hexagonal La2O3 [P-3m1], N on O's site next to Si on La's site, charge +1, spin 1/2, on the O site with 6 La at a mean 2.73 Å, about Cs symmetry, nucleus: La with 6 O at 2.39 to 2.73 Å and 1 N at 2.41 Å, 2.41 Å from the atom with the most spin by r2SCAN on HSE06 geometries (remark: this charge is never the stable one; the isotropic part lacks core polarization) => isotropic ¹³⁹La hyperfine coupling a 309 MHz, axial ¹³⁹La hyperfine coupling b (A∥ = a + 2b) 65.3 MHz